Sc8S5O7 (C2); DD-RSH-CAM; calculated band gap: 3.4 eV
PtNO2F6 (Cmmm, No. 65), at a pressure of 1.5 GPa; SCAN+rVV10; largest spin moment on one atom: 0.522 μB
Sc3Zn2Sn (P4/mmm); r2SCAN; volume: 20 Å³/atom
RhAl5 (I4/mcm); LDA; volume: 16 Å³/atom